- Ab Bc-stacked BN bilayer at 0° twist, under a vertical pressure of 4 GPa, sites lettered from the bottom, anions in capitals: HSE06-D3(BJ) on r2SCAN+rVV10 geometries (remark: not checked against measurements) electrostatic potential jump from the vacuum below to the vacuum above 205.8 mV